Relaxed structures from a DFT study of the aqueous oxidation of the Si-H bond of Si(OH)-H on an edge of a ten-atom cage cut from silicon and capped with H, as on a (100) face (a cluster model of silicon) by peracetic acid with HF; 3 further explicit waters, its parts already together

They can include metastable forms and fragments. Learned potentials proposed many of the starting structures.

The reactants' complex (2 C, 1 F, 27 H, 7 O and 10 Si atoms, singlet), relaxed in B3LYP-D4 in a continuum of water:
47
pbc="F F F"
O 1.497 0.806 0.28
Si 0.397 0.82 1.536
H 0.869 1.765 2.589
Si 0.31 -1.364 2.385
Si -1.175 -1.428 4.203
Si -3.315 -0.76 3.509
Si -4.064 -2.23 1.839
Si -2.601 -2.159 0.005
Si -0.452 -2.805 0.696
Si -2.535 0.031 -0.837
Si -1.738 1.494 0.816
Si -3.209 1.421 2.647
O 3.471 0.855 -3.777
O 2.463 1.847 -3.564
C 1.243 1.329 -3.305
C 0.253 2.424 -3.055
O 1.008 0.138 -3.268
F 4.661 1.025 -1.548
O 2.948 2.835 -0.559
O 3.425 -0.757 -0.464
O 2.528 -2.041 -2.507
H 1.94 1.655 -0.027
H 1.674 -1.777 2.827
H -1.231 -2.812 4.75
H -0.685 -0.528 5.284
H -4.251 -0.795 4.671
H -5.435 -1.844 1.403
H -4.131 -3.615 2.384
H -3.084 -3.09 -1.056
H 0.482 -2.765 -0.462
H -0.487 -4.205 1.203
H -1.666 0.08 -2.041
H -3.907 0.444 -1.247
H -1.679 2.884 0.277
H -4.566 1.856 2.215
H -2.748 2.358 3.71
H 3.992 0.918 -2.907
H -0.686 2.183 -3.573
H 0.633 3.402 -3.372
H 0.052 2.446 -1.972
H 4.021 -0.007 -0.915
H 2.552 3.304 -1.31
H 3.646 2.259 -0.959
H 2.624 -0.25 -0.106
H 2.008 -1.303 -2.902
H 3.076 -1.335 -1.234
H 1.873 -2.712 -2.26

The products' complex (2 C, 1 F, 27 H, 7 O and 10 Si atoms, singlet), relaxed in B3LYP-D4 in a continuum of water:
47
pbc="F F F"
O -0.261 0.841 -2.468
Si 0.434 -0.573 -2.012
H 1.765 3.08 -1.806
Si 1.166 -0.59 0.226
Si -0.724 -0.324 1.592
Si -2.261 -2.049 1.176
Si -1.239 -4.11 1.648
Si 0.639 -4.404 0.269
Si 2.163 -2.667 0.678
Si -0.019 -4.359 -1.984
Si -1.074 -2.317 -2.467
Si -2.946 -2.082 -1.07
O -2.504 1.937 -1.218
O 0.888 3.247 1.172
C 0.637 3.199 2.476
C 1.782 2.649 3.276
O -0.432 3.559 2.949
F 1.764 -0.783 -2.953
O -0.965 4.026 -0.488
O 0.945 3.149 -2.352
O 3.078 3 -0.583
H -3.189 2.125 -1.877
H 2.149 0.502 0.464
H -0.31 -0.38 3.021
H -1.351 1 1.349
H -3.455 -1.872 2.053
H -0.819 -4.153 3.077
H -2.21 -5.217 1.422
H 1.285 -5.715 0.57
H 3.373 -2.84 -0.174
H 2.596 -2.71 2.102
H -0.96 -5.48 -2.256
H 1.171 -4.535 -2.862
H -1.478 -2.262 -3.902
H -3.699 -0.848 -1.417
H -3.852 -3.246 -1.278
H -1.801 1.457 -1.71
H 1.969 1.609 2.963
H 2.695 3.224 3.063
H 1.553 2.681 4.348
H 0.314 3.633 -1.777
H -1.458 4.846 -0.338
H 0.103 3.58 0.627
H -1.633 3.324 -0.716
H 0.253 1.715 -2.42
H 2.451 3.018 0.169
H 3.465 2.111 -0.56

The reactants' complex (2 C, 1 F, 27 H, 7 O and 10 Si atoms, singlet), relaxed in B3LYP-D4 in a continuum of water:
47
pbc="F F F"
O -1.071 -2.946 0.616
Si -0.181 -1.478 0.536
H 0.345 -1.272 1.903
Si 1.48 -1.766 -1.095
Si 0.394 -2.895 -2.846
Si -1.383 -1.582 -3.644
Si -0.51 0.441 -4.456
Si 0.572 1.594 -2.718
Si 2.33 0.246 -1.949
Si -1.026 2.031 -1.06
Si -1.843 0.018 -0.177
Si -2.925 -1.109 -1.935
O 1.19 1.14 1.135
O 2.344 0.565 1.751
C 3.364 1.448 1.895
C 4.58 0.744 2.417
O 3.279 2.622 1.609
F -2.959 -2.849 2.191
O -2.158 -0.659 3.853
O -2.214 3.446 2.428
O -0.464 1.42 3.093
H -0.579 -3.781 0.696
H 2.582 -2.613 -0.553
H -0.115 -4.21 -2.367
H 1.347 -3.157 -3.961
H -2.075 -2.306 -4.751
H -1.611 1.279 -5.009
H 0.452 0.166 -5.56
H 1.118 2.88 -3.242
H 3.187 -0.099 -3.12
H 3.189 0.954 -0.968
H -2.179 2.728 -1.701
H -0.496 2.934 -0.007
H -2.816 0.282 0.92
H -4.01 -0.253 -2.492
H -3.549 -2.368 -1.444
H 0.55 1.246 1.927
H 5.245 0.548 1.561
H 5.103 1.406 3.12
H 4.328 -0.211 2.897
H -2.373 4.084 3.141
H -1.82 -1.076 4.66
H -2.447 -1.404 3.292
H -2.216 -2.952 1.539
H -1.837 3.974 1.706
H -1.03 0.639 3.294
H -1.091 2.15 2.874

An intermediate (2 C, 1 F, 27 H, 7 O and 10 Si atoms, singlet), relaxed in B3LYP-D4 in a continuum of water:
47
pbc="F F F"
O -1.17 -2.307 0.151
Si -0.075 -0.638 0.762
H 0.01 -1.353 2.055
Si 1.522 -1.042 -0.912
Si 0.5 -1.997 -2.796
Si -1.263 -0.629 -3.523
Si -0.361 1.455 -4.128
Si 0.67 2.453 -2.267
Si 2.404 1.033 -1.564
Si -0.988 2.786 -0.637
Si -1.865 0.713 0.025
Si -2.874 -0.261 -1.855
O 0.663 0.899 1.453
O 1.948 0.588 2.046
C 2.65 1.696 2.359
C 4.001 1.323 2.895
O 2.229 2.822 2.203
F -2.389 -0.431 3.925
O -0.883 1.463 3.653
O -3.17 -2.219 1.931
O 0.316 -4.526 0.368
H -0.652 -3.154 0.244
H 2.617 -1.932 -0.429
H 0.018 -3.376 -2.514
H 1.495 -2.095 -3.903
H -1.915 -1.244 -4.717
H -1.441 2.342 -4.645
H 0.635 1.272 -5.222
H 1.242 3.77 -2.677
H 3.33 0.841 -2.716
H 3.192 1.663 -0.471
H -2.069 3.604 -1.263
H -0.464 3.561 0.518
H -2.878 0.916 1.099
H -3.888 0.687 -2.402
H -3.588 -1.519 -1.509
H 1.124 -4.333 0.872
H 4.068 0.258 3.147
H 4.746 1.559 2.118
H 4.216 1.942 3.778
H -2.919 -1.565 2.617
H -0.297 1.348 2.863
H -1.77 0.359 3.789
H -1.949 -2.379 0.77
H -3.981 -1.867 1.534
H -1.381 2.28 3.489
H 0.633 -4.765 -0.518
